CsLiH2 (space group R3m) by PBEsol+D4 → lowest ω_opt(Γ) (< 0 if imaginary) -79.45 cm^-1, orientationally averaged electronic relative permittivity εr,∞ 4.212, directionally averaged long-wavelength refractive index 2.052, optical birefringence (extraordinary minus ordinary) 0.096
Pt3Cu (space group I4/mmm) by HSE03 → lowest ω_opt(Γ) (< 0 if imaginary) -84.30 cm^-1
ZrTiGe2O8 (space group Immm), at 10 GPa by HSE → lowest ω_opt(Γ) (< 0 if imaginary) 46.44 cm^-1
vanadium sulfide (VS) (space group Pnma), shear strain of +1.5% between the [001] and [100] directions by PET-OMAD-S (machine-learned potential) → lowest ω_opt(Γ) (< 0 if imaginary) 147.2 cm^-1
Zr₃Sc₃Ru₂Pd₄ intermetallic (space group I4/mmm), (110) in-plane biaxial strain of +1.6%, no out-of-plane cell relaxation by SevenNet-l3i5 (machine-learned potential) → lowest ω_opt(Γ) (< 0 if imaginary) -33.76 cm^-1
C₂INO (space group P-1), at 4 GPa by rVV10 → lowest ω_opt(Γ) (< 0 if imaginary) 46.00 cm^-1
IO2F (space group Cc), +3% biaxial strain in the (010) plane, other dimensions held by PBEsol+D3(BJ) (remark: doubtful: this method may have relaxed the cell to another structure than the given one) → lowest ω_opt(Γ) (< 0 if imaginary) 69.19 cm^-1
TiCrSi₃C₅ (space group P3m1), (0001) in-plane biaxial strain of +1%, no out-of-plane cell relaxation by r²SCAN → lowest ω_opt(Γ) (< 0 if imaginary) 93.37 cm^-1
Cu2ZnSnSe4 (space group I-42m), -1.6% uniaxial strain along [110] by r²SCAN → lowest ω_opt(Γ) (< 0 if imaginary) 58.87 cm^-1
InGa4Sb5 (space group R3m), at 1.5 GPa by PET-OMAD-S (machine-learned potential) → lowest ω_opt(Γ) (< 0 if imaginary) 25.53 cm^-1
Ta2Nb2AsN3 (space group Pmm2), -0.8% biaxial strain in the (001) plane by MACE-MPA-0 (machine-learned potential) (remark: doubtful: it relaxed to a cell whose proportions differ from the given one's by over 8%) → lowest ω_opt(Γ) (< 0 if imaginary) 58.65 cm^-1
GeTiO₄ (space group Cc) by r²SCAN → lowest ω_opt(Γ) (< 0 if imaginary) 14.44 cm^-1
Cu2HgSiSTe2Se (space group Cm), +2.4% shear strain between [001] and [010] by PET-OMat-S (machine-learned potential) → lowest ω_opt(Γ) (< 0 if imaginary) 19.83 cm^-1
cobalt palladium copper nitride (CoPdCu₂N) (space group P4/mmm), -3% (001) biaxial strain by r²SCAN → lowest ω_opt(Γ) (< 0 if imaginary) 144.4 cm^-1
BaGa (space group R-3m), +3% uniaxial strain along [11-20] by GGA-PBEsol → lowest ω_opt(Γ) (< 0 if imaginary) 37.42 cm^-1
NaLiBe2Sb2 (space group P-3m1) by PET-OMat-S (machine-learned potential) → lowest ω_opt(Γ) (< 0 if imaginary) 47.48 cm^-1